- TiSnS3Se [P3m1, No. 156], neutral Sn on the Se site, calculated in a cell of 24 atoms: PBE+D3(BJ) mean radial displacement of the defect's first coordination shell (positive outward) 0.066 Å, max. displacement of host atoms 0.166 Å
- nickel zinc oxide (Ni3Zn2O8) [P6_3mc, No. 186], neutral Zn vacancy (4-fold site), calculated in a cell of 26 atoms: DFT (r2SCAN) mean radial displacement of the defect's first coordination shell (positive outward) 0.020 Å, max. displacement of host atoms 0.032 Å